TlGd4Al3Ta2O16 [No. 15] was studied in r²SCAN+rVV10, where its Wulff shape elongation equals 1, its flatness of the Wulff polyhedron equals 3.76, its Wulff area fraction of the main facet family equals 66 %, its weighted surface energy of the Wulff shape equals 0.85 J m-2, its formation energy at a particle size of 5 nm equals -3.282 eV/atom and its ECS sphericity equals 0.69.
YZr4N4 [No. 87] was studied in r²SCAN, where its Wulff shape elongation equals 1.05, its flatness of the Wulff polyhedron equals 1, its Wulff area fraction of the main facet family equals 58 %, its weighted surface energy of the Wulff shape equals 1.52 J m-2, its formation energy at a particle size of 5 nm equals -1.542 eV/atom and its ECS sphericity equals 0.83.
Within r²SCAN, Cs2Ba3Mo3Re2O20 [I-42d] is found to have a Wulff shape elongation of 1, a flatness of the Wulff polyhedron of 3.76, a Wulff area fraction of the main facet family of 62 %, a weighted surface energy of the Wulff shape of 0.20 J m-2 and a formation energy at a particle size of 5 nm of -2.418 eV/atom.
ordered Nd2Te0.5Se2.5 [No. 11] was studied in r²SCAN+rVV10, where its Wulff shape elongation equals 1.01, its flatness of the Wulff polyhedron equals 1.11, its Wulff area fraction of the main facet family equals 25 %, its weighted surface energy of the Wulff shape equals 0.78 J m-2, its formation energy at a particle size of 5 nm equals -1.976 eV/atom and its ECS sphericity equals 0.93.